Simulation summary

compound; space group; system; method; remark; result
NbAs (niobium arsenide); I4₁md, No. 109; free-standing [100] nanowire (d = 0.62 nm), wire stoichiometry Nb₃As₃, 6 atoms in the 1D unit cell; PBEsol + non-self-consistent spin-orbit coupling on rescaled r2SCAN geometries; -; electronic density of states at the Fermi energy, N(EF) 0.731 states/(eV atom)
Mo; Im-3m; free-standing 0.73 nm thick (111) film, 8 atomic layers, with 5.8 F atoms/nm² adsorbed in an ordered layer on the top face; r2SCAN meta-GGA; -; DOS(EF) normalised by the number of atoms in the conductor 0.873 states/(eV atom)
PtAl; P2₁3, No. 198; randomly located aluminum vacancy defects (V_Al), 6.2 defects per 100 lattice sites, i.e. 12% of the Al sublattice; LDA on PBEsol geometries; -; electronic density of states at the Fermi energy, N(EF) 0.36 states/(eV atom)
Al; Fm-3m; free-standing 1.79 nm thick (100) film, 9 atomic layers; PBEsol on rescaled r2SCAN geometries; -; electronic density of states at the Fermi energy, N(EF) 0.419 states/(eV atom)
IrSi; Pnma; randomly placed Si vacancies, 6.0 per 100 lattice sites, or 12% of the Si sites; DFT (PBEsol); a cell changed shape, which a film might not allow; electronic density of states at the Fermi energy, N(EF) 0.29 states/(eV atom)
Al₃Sc (scandium trialuminide); Pm3̄m, No. 221; freestanding 3.07 nm (111) film, 13-atomic-layer slab, ordered N adsorption on the top side at a coverage of 3.5 × 10¹⁴ atoms/cm²; r2SCAN meta-GGA; -; DOS(EF) normalised by the number of atoms in the conductor 0.306 states/(eV atom)
LuSi (lutetium monosilicide); Cmcm, No. 63; randomly located silicon vacancy defects (V_Si), 6.2 defects per 100 lattice sites, i.e. 12% of the Si sublattice; LDA on PBEsol geometries; -; electronic density of states at the Fermi energy, N(EF) 0.61 states/(eV atom)
TaC (tantalum carbide); Fm3̄m, No. 225; randomly located carbon vacancy defects (V_C), 2.9 defects per 100 lattice sites, i.e. 6% of the C sublattice; LDA on PBEsol geometries; -; electronic density of states at the Fermi energy, N(EF) 0.31 states/(eV atom)
MoSi₂ (molybdenum disilicide); I4/mmm, No. 139; freestanding 1.81 nm (110) film, number of atomic layers N = 8; PBEsol + non-self-consistent spin-orbit coupling on rescaled r2SCAN geometries; -; electronic density of states at the Fermi energy, N(EF) 0.350 states/(eV atom)
IrAl; Pm3̄m, No. 221; freestanding 1.95 nm (100) film, atomic layers: 13, termination: Al on both faces; RPBE on rescaled r2SCAN geometries; the relaxation wasn't fully converged; electronic density of states at the Fermi energy, N(EF) 0.341 states/(eV atom)
amorphous Ta54Si36C10; -; melt-quenched; r2SCAN on PBEsol geometries; a learned potential made the glass; D(EF) 0.43 states/(eV atom)
W (tungsten); Im3̄m, No. 229; free-standing [100] nanowire (d = 0.62 nm), 6 atoms per period; PBEsol + non-self-consistent spin-orbit coupling on rescaled r2SCAN geometries; -; electronic density of states at the Fermi energy, N(EF) 1.29 states/(eV atom)
HfSi (hafnium monosilicide); Pnma, No. 62; randomly located hafnium vacancy defects (V_Hf), 6.2 defects per 100 lattice sites, i.e. 12% of the Hf sublattice; LDA on PBEsol geometries; -; electronic density of states at the Fermi energy, N(EF) 0.41 states/(eV atom)
NiSi (nickel monosilicide); Pnma, No. 62; randomly distributed O interstitials, N_defects/N_sites = 3.1/100; DFT (PBEsol); a cell changed shape, which a film might not allow; electronic density of states at the Fermi energy, N(EF) 0.28 states/(eV atom)
Al₂Ca; Fd3̄m, No. 227; chemical (antisite) disorder, long-range order parameter S = 0.76, with 1 fully ordered and 0 fully disordered; r2SCAN on PBEsol geometries; -; "electronic density of states at the Fermi energy, N(EF) 0.45 states/(eV atom); ΔE per atom with respect to the ideal crystal 0.147 eV/atom"
Ta₂Si (ditantalum silicide); I4/mcm, No. 140; randomly located tantalum vacancy defects (V_Ta), 6.2 defects per 100 lattice sites, i.e. 9% of the Ta sublattice; r2SCAN on PBEsol geometries; -; electronic density of states at the Fermi energy, N(EF) 0.54 states/(eV atom)
RuAl; Pm-3m; free-standing 0.75 nm thick (100) film, 5 atomic layers, both faces Al-terminated, with 5.6 N atoms/nm² adsorbed in an ordered layer on the top face; PBEsol on rescaled r2SCAN geometries; -; DOS(EF) normalised by the number of atoms in the conductor 0.421 states/(eV atom)
Os (osmium); P6₃/mmc, No. 194; free-standing [21̄1̄0] nanowire (d = 0.81 nm), 10 atoms per period; RPBE on rescaled r2SCAN geometries; "functionals differ widely on its moments; its moments gain little, and may vanish with more k-points"; electronic density of states at the Fermi energy, N(EF) 1.74 states/(eV atom)
RuSi; Pm-3m; free-standing 0.44 nm thick (100) film, 3 atomic layers, both faces Si-terminated; PBEsol on rescaled r2SCAN geometries; -; electronic density of states at the Fermi energy, N(EF) 0.404 states/(eV atom)
TiSi; Pnma; randomly placed Ti atoms on Si sites, 3.1 per 100 lattice sites, or 6% of the Si sites; DFT (PBEsol); run without spin, though such a defect may be magnetic; electronic density of states at the Fermi energy, N(EF) 0.53 states/(eV atom)
Al₃Ta (tantalum trialuminide); I4/mmm, No. 139; randomly distributed substitutional Ta on Al sites, DO22 structure, 6.2 defects/100 lattice sites = 8% of Al positions; DFT (PBEsol); -; electronic density of states at the Fermi energy, N(EF) 0.32 states/(eV atom)
Ir (iridium); Fm3̄m, No. 225; freestanding 0.68 nm (110) film, 5-atomic-layer slab, ordered N adsorption on the top side at a coverage of 9.5 × 10¹⁴ atoms/cm²; PBEsol on rescaled r2SCAN geometries; -; DOS(EF) normalised by the number of atoms in the conductor 1.44 states/(eV atom)
TaSi₂ (tantalum disilicide); P6₂22, No. 180; randomly distributed substitutional Ta on Si sites, 3.2 defects per 100 lattice sites, i.e. 5% of the Si sublattice; LDA on PBEsol geometries; -; electronic density of states at the Fermi energy, N(EF) 0.39 states/(eV atom)
MoP (molybdenum phosphide); P6̄m2, No. 187; freestanding 0.84 nm (101̄0) film, asymmetric slab of 6 atomic layers, ordered Cl adlayer (9.7 atoms/nm²) on the P-terminated top surface; r2SCAN meta-GGA; -; DOS(EF) normalised by the number of atoms in the conductor 0.660 states/(eV atom)
TiSi₂ (titanium disilicide); Fddd, No. 70; randomly distributed H interstitials, N_defects/N_sites = 2.9/100; DFT (PBEsol); -; electronic density of states at the Fermi energy, N(EF) 0.35 states/(eV atom)
CoSi₂ (cobalt disilicide); Fm3̄m, No. 225; randomly distributed O interstitials, N_defects/N_sites = 2.9/100; DFT (PBEsol); -; electronic density of states at the Fermi energy, N(EF) 0.30 states/(eV atom)
TiC (titanium carbide); Fm3̄m, No. 225; randomly distributed substitutional Si on Ti sites, 5.8 defects per 100 lattice sites, i.e. 12% of the Ti sublattice; DFT (PBEsol); -; electronic density of states at the Fermi energy, N(EF) 0.15 states/(eV atom)
RhSi (rhodium silicide); Pnma, No. 62; randomly distributed substitutional Rh on Si sites, 3.0 defects per 100 lattice sites, i.e. 6% of the Si sublattice; DFT (PBEsol); a cell changed shape, which a film might not allow; electronic density of states at the Fermi energy, N(EF) 0.41 states/(eV atom)
Ag (silver); Fm3̄m, No. 225; freestanding 2.37 nm (111) film, number of atomic layers N = 10; RPBE on rescaled r2SCAN geometries; -; electronic density of states at the Fermi energy, N(EF) 0.289 states/(eV atom)
CoAl (cobalt aluminide); Pm3̄m, No. 221; freestanding 0.8 nm (110) film, 4-atomic-layer slab, ordered Cl adsorption on the top side at a coverage of 8.9 × 10¹⁴ atoms/cm²; r2SCAN on rescaled PBEsol geometries; -; DOS(EF) normalised by the number of atoms in the conductor 0.753 states/(eV atom)
RhAl; Pm-3m; free-standing 1.89 nm thick (110) film, 9 atomic layers; r2SCAN meta-GGA; -; electronic density of states at the Fermi energy, N(EF) 0.264 states/(eV atom)
Au (gold); Fm3̄m, No. 225; freestanding 1.86 nm (100) film, number of atomic layers N = 9; r2SCAN meta-GGA; -; electronic density of states at the Fermi energy, N(EF) 0.268 states/(eV atom)